{"formula": "amorphous SiO2 with 4.1 OH per 100 Å² of surface", "case": "reaction O-H* + HfCpCl3 → O-Hf(C5H5)Cl2* + HCl (HfCpCl3 = trichloro(cyclopentadienyl)hafnium) at a full inhibitor layer of acetic acid (bound by AcOH + OH* → C2H3O2* + H2O; 3.4 per nm²), less one molecule per cell,, lateral cell area 1.45 nm², under 10 Pa of gas", "xc": "transition-state theory on ωB97M-V//r²SCAN+rVV10", "remark": "not checked against measurements; one patch of a glass that a learned potential made; the slab has a lower form; with estimated vibrations", "Ea(from adsorbed state, 250 °C) in the Arrhenius rate law [eV]": 0.66, "log10 of the forward rate constant from the adsorbed state (s⁻¹) at 250 °C": 6.8, "log10 of the backward rate constant (s⁻¹) at 250 °C": 11.2, "kB T² d ln k_des/dT for the gaseous product at 250 °C [eV]": 0.21, "log10 of the desorption rate constant of the gaseous product in s⁻¹ at 250 °C": 12.4, "base-10 logarithm of the reactive sticking coefficient, 250 °C": -1.6}